FO4PW(11-1) surface (C2/c), O-terminated, with P beneath by r2SCAN+U -> out-of-plane displacement of outer oxygen atoms (positive away from the slab centre) 0.13 Å
BN4Zr5(110) surface (I4/m), ZrN-terminated, with ZrN and ZrB beneath by r2SCAN -> out-of-plane displacement of outer zirconium atoms (positive away from the slab centre) -0.12 Å, out-of-plane displacement of outer nitrogen atoms (positive away from the slab centre) -0.09 Å
BaCaMnTe3(130) surface (Cmcm), Mn-terminated, with Ba beneath by r2SCAN+rVV10 -> out-of-plane displacement of outer manganese atoms (positive away from the slab centre) -0.31 Å
Ca4GeN4(-113) surface (P-1), CaN-terminated, with Ca3GeN3 beneath by r2SCAN -> out-of-plane displacement of outer calcium atoms (positive away from the slab centre) -0.27 Å, out-of-plane displacement of outer nitrogen atoms (positive away from the slab centre) -0.34 Å
AlY5(100) surface (P4/mmm), terminated by a half layer of Y, with Y2Al beneath by r2SCAN -> out-of-plane displacement of outer yttrium atoms (positive away from the slab centre) -0.15 Å
Tl2PdSe2 (Pbam), (110) surface, ending in Tl over Se and Tl by r2SCAN+rVV10 -> out-of-plane displacement of outer thallium atoms (positive away from the slab centre) -0.17 Å
NbRh2Cu (P4/mmm), (001) surface, ending in half a plane of Rh over NbCu by r2SCAN -> out-of-plane displacement of outer rhodium atoms (positive away from the slab centre) -0.16 Å
In3Pd5(010) surface (Pbam), terminated by a half layer of PdIn, with Pd beneath by r2SCAN -> out-of-plane displacement of outer palladium atoms (positive away from the slab centre) -0.35 Å, out-of-plane displacement of outer indium atoms (positive away from the slab centre) -0.01 Å
gadolinium aluminate (GdAlO3) (Imma), (121) face, terminated by 2 O, with O beneath by r2SCAN -> out-of-plane displacement of outer oxygen atoms (positive away from the slab centre) -0.15 Å
AuCdCsS2(111) surface (Cmme), terminated by a half layer of Au, with Cs beneath by r2SCAN+rVV10 -> out-of-plane displacement of outer gold atoms (positive away from the slab centre) -1.27 Å
ε-Ti2N (P42/mnm), (001) surface, ending in Ti2N over Ti2N by r2SCAN -> out-of-plane displacement of outer titanium atoms (positive away from the slab centre) -0.11 Å, out-of-plane displacement of outer nitrogen atoms (positive away from the slab centre) -0.05 Å
AlGeTe3(10-13) surface (P-31m), Te-terminated, with Te, a half layer of Ge, Te, Al, Te and Te beneath by r2SCAN+rVV10 -> out-of-plane displacement of outer tellurium atoms (positive away from the slab centre) -0.18 Å
PtS (P42/mmc), (100) surface, ending in half a plane of PtS2 over Pt by r2SCAN -> out-of-plane displacement of outer platinum atoms (positive away from the slab centre) -0.29 Å, out-of-plane displacement of outer sulfur atoms (positive away from the slab centre) -0.13 Å
BiSnBS4 (P21), (001) surface, ending in Bi over S by r2SCAN+rVV10 -> out-of-plane displacement of outer bismuth atoms (positive away from the slab centre) -0.07 Å
yttrium borate (YBO3) (Cmcm), (310) face, terminated by 2 B, with 2 O beneath by r2SCAN -> out-of-plane displacement of outer boron atoms (positive away from the slab centre) -0.46 Å
F6MoNaRb2(100) surface (Fm-3m), terminated by a half layer of Rb, with F beneath by r2SCAN+U -> out-of-plane displacement of outer rubidium atoms (positive away from the slab centre) -0.21 Å
milotaite (PdSbSe), (110) face, Se-terminated, with Pd2SbSe beneath by r2SCAN -> out-of-plane displacement of outer selenium atoms (positive away from the slab centre) -0.04 Å
CoSiV(001) surface (Pnma), V-terminated, with Si beneath by r2SCAN -> out-of-plane displacement of outer vanadium atoms (positive away from the slab centre) -0.14 Å
AsGeLa4Se2(100) surface (P2/m), terminated by a half layer of Se, with 2 La beneath by r2SCAN+rVV10 -> out-of-plane displacement of outer selenium atoms (positive away from the slab centre) -0.21 Å
Ba2InSbSe5(100) surface (Cmc2_1), Ba2InSbSe5-terminated, with Ba2InSbSe5 beneath by r2SCAN+rVV10 -> out-of-plane displacement of outer barium atoms (positive away from the slab centre) -0.12 Å, out-of-plane displacement of outer indium atoms (positive away from the slab centre) -0.36 Å, out-of-plane displacement of outer antimony atoms (positive away from the slab centre) -0.32 Å
C2In3La9(10-10) surface (P-3m1), terminated by a half layer of LaIn, with 2 La beneath by r2SCAN -> out-of-plane displacement of outer lanthanum atoms (positive away from the slab centre) -0.30 Å, out-of-plane displacement of outer indium atoms (positive away from the slab centre) -0.54 Å
BiGaMnO5(100) surface (Pbam), BiO2-terminated, with GaO2 beneath by r2SCAN+U -> out-of-plane displacement of outer bismuth atoms (positive away from the slab centre) -0.26 Å, out-of-plane displacement of outer oxygen atoms (positive away from the slab centre) -0.02 Å
Ba2Cu3S6V(110) surface (C2/c), S-terminated, with S and Ba beneath by r2SCAN -> out-of-plane displacement of outer sulfur atoms (positive away from the slab centre) 0.12 Å
cesium hexachlorotungstate(V) (CsWCl6) (C2/c), (133) face, terminated by 2 Cl (out of CsWCl6), with CsWCl4 (out of CsWCl6) and CsWCl6 beneath by r2SCAN+U+rVV10 -> out-of-plane displacement of outer chlorine atoms (positive away from the slab centre) 0.01 Å
CaNiSn2(001) surface (Cmcm), Sn-terminated, with CaNi beneath by r2SCAN -> out-of-plane displacement of outer tin atoms (positive away from the slab centre) -0.13 Å
barium dodecahydro-closo-dodecaborate (BaB12H12) (P31c), (10-10) face, terminated by H (out of BH2), with a half layer of H, BH (out of BH2) and BH beneath by r2SCAN -> out-of-plane displacement of outer hydrogen atoms (positive away from the slab centre) -0.02 Å
AlFe4Si2V(10-11) surface (R-3m), terminated by a half layer of Al, with Fe beneath by r2SCAN -> out-of-plane displacement of outer aluminum atoms (positive away from the slab centre) -0.08 Å
TlCdBr3 (Pnma), (101) surface, ending in Tl over Br, Tl, Br, Br and Cd by r2SCAN+rVV10 -> out-of-plane displacement of outer thallium atoms (positive away from the slab centre) -0.49 Å
C8H8NO9Pr(1-10) surface (P-1), terminated by a half layer of H, with C, H, HO, 2 H, CO, C and CHO3 beneath by r2SCAN+rVV10 -> out-of-plane displacement of outer hydrogen atoms (positive away from the slab centre) -0.43 Å
BiO6TaTi(10-12) surface (P-31c), terminated by 2 O, with 2 O and TiTa beneath by r2SCAN -> out-of-plane displacement of outer oxygen atoms (positive away from the slab centre) -0.07 Å
C4NZr5(10-11) surface (R-3m), terminated by a half layer of N, with Zr beneath by r2SCAN -> out-of-plane displacement of outer nitrogen atoms (positive away from the slab centre) -0.34 Å
Ag6F12V(11-20) surface (R-3), Ag-terminated, with F and AgF beneath by r2SCAN -> out-of-plane displacement of outer silver atoms (positive away from the slab centre) -1.25 Å